Computed values

We ran DFT-LDA on the (100) facet of ordered ZnS0.8Se0.2 (Imm2, No. 44) (7.7 Å film) (remark: doubtful: it includes the strain energy of another functional's geometry) and found that its surface energy σ is 0.6 J/m².

We ran GGA-PBE on the (10-11) facet of A7 Sb (3.6 Å film) and found that its surface energy σ is 0.2 J/m².

We ran PET-OMat-S (machine-learned potential) on the (11-20) facet of WC-type NbN (7.4 Å film) and found that its surface energy σ is 2.7 J/m².

We ran SevenNet-0 (machine-learned potential) on the (010) facet of Ta2O5 (Cmmm, No. 65) (6.5 Å film) and found that its surface energy σ is 0.6 J/m².

We ran GGA-PBE on the (0001) facet of SnO2 (P3_221, No. 154) (6.3 Å film) (remark: doubtful: it includes the strain energy of another functional's geometry) and found that its surface energy σ is 1.0 J/m².

When the (10-10) facet of ordered Cd0.5Zn0.5S (P6_3mc, No. 186) (10.4 Å film) is calculated with PW91 (remark: doubtful: it includes the strain energy of another functional's geometry), the surface energy σ is 0.5 J/m².

We ran GGA-PBEsol on the (11-20) surface of ScAuGe (P63mc) (8.6 Å film) and found that its surface energy σ is 1.5 J/m².

When the (001) facet of Ag2Ni3Sn2 (C2/m, No. 12) (14.9 Å film) is calculated with GGA-PBE (remark: doubtful: it includes the strain energy of another functional's geometry), the surface energy σ is 1.1 J/m².

We ran GGA-PBEsol on the (111) facet of AuCu3-type LaSn3 (5.6 Å film) (remark: doubtful: it includes the strain energy of another functional's geometry) and found that its surface energy σ is 0.7 J/m².

We ran PET-OMAD-S (machine-learned potential) on the (110) facet of D03 TaW3 (4.5 Å film) and found that its surface energy σ is 3.2 J/m².

When the (100) facet of ordered TiSi0.5Ge0.5 (C2/m, No. 12) (8.7 Å film) is calculated with DFT-LDA, the surface energy σ is 1.4 J/m².

We ran r2SCAN meta-GGA on the (110) facet of beta-cristobalite SiO2 (I-42d, No. 122) (7.1 Å film) (remark: doubtful: it includes the strain energy of another functional's geometry) and found that its surface energy σ is 2.1 J/m². As measured, SiO2 (phase not stated) has a mean surface energy of 0.287 J/m² (surface free energy in vacuo).